Simulation summary

Calculations on BaNa₂Y [#123] (on the lattice of BaCa2Y) with r²SCAN+SOC yield a density of states N(E) averaged over approximately E_F ± 0.2 eV of 1.607 states/eV per atom and a mean magnitude of the group velocity on the Fermi surface of 2.455 10⁵ m/s.
Calculations on Hf₂ScN [#194] (+2.4% uniaxial strain along [11-20]) with TASK yield a density of states N(E) averaged over approximately E_F ± 0.2 eV of 0.627 states/eV per atom.
Calculations on CaAuAl₄Ge₂ [#166] with GGA-PBEsol yield a density of states N(E) averaged over approximately E_F ± 0.2 eV of 0.166 states/eV per atom, a Voigt–Reuss–Hill shear modulus of 44.27 GPa, a Young's modulus (Voigt–Reuss–Hill average) of 110.5 GPa, an elastic stiffness coefficient c11 of 149.6 GPa, an elastic stiffness coefficient c12 of 49.80 GPa and an elastic stiffness coefficient c13 of 38.04 GPa.
Calculations on CrNi₄ [#87] with HSE yield a density of states N(E) averaged over approximately E_F ± 0.2 eV of 0.645 states/eV per atom, a Voigt–Reuss–Hill shear modulus of 91.40 GPa, a Young's modulus (Voigt–Reuss–Hill average) of 243.4 GPa, an elastic stiffness coefficient c11 of 334.4 GPa, an elastic stiffness coefficient c12 of 161.4 GPa and an elastic stiffness coefficient c13 of 216.6 GPa.
With LAK, we obtain for TiRu4 [I4/m] a density of states N(E) averaged over approximately E_F ± 0.2 eV of 1.095 states/eV per atom.
With DFT-LDA, we obtain for delta′-NbN [#194] (+1% biaxial strain in the (11-20) plane) a density of states N(E) averaged over approximately E_F ± 0.2 eV of 0.201 states/eV per atom, a mean magnitude of the group velocity on the Fermi surface of 4.712 10⁵ m/s, an elastic strain energy of 4.231 meV/atom and a mean biaxial stress (tension positive) of 7.082 GPa.
Calculations on Ni₅SnSb [#123] (on the lattice of Pt5SnSb) with HSE yield a density of states N(E) averaged over approximately E_F ± 0.2 eV of 0.502 states/eV per atom.
Calculations on ZrAgZn [P-6m2] with TPSS (remark: doubtful) yield a density of states N(E) averaged over approximately E_F ± 0.2 eV of 0.621 states/eV per atom.
Calculations on ScCu₄Cd [#216] with TM yield a density of states N(E) averaged over approximately E_F ± 0.2 eV of 0.503 states/eV per atom.
With TM, we obtain for Ti4IrAu [P4/mmm] a density of states N(E) averaged over approximately E_F ± 0.2 eV of 0.479 states/eV per atom.
With HSEsol, we obtain for TiRh2Zn [P4/mmm] a density of states N(E) averaged over approximately E_F ± 0.2 eV of 0.158 states/eV per atom, a mean magnitude of the group velocity on the Fermi surface of 4.018 10⁵ m/s, a Voigt–Reuss–Hill shear modulus of 101.2 GPa, a Young's modulus (Voigt–Reuss–Hill average) of 263.5 GPa, an elastic stiffness coefficient c11 of 353.3 GPa and an elastic stiffness coefficient c12 of 183.3 GPa.
Calculations on TaMo₅ [#10] (+2% uniaxial strain along [100]) with HSE yield a density of states N(E) averaged over approximately E_F ± 0.2 eV of 0.390 states/eV per atom, an elastic strain energy of 5.913 meV/atom and a uniaxial stress (tension positive) of 6.170 GPa.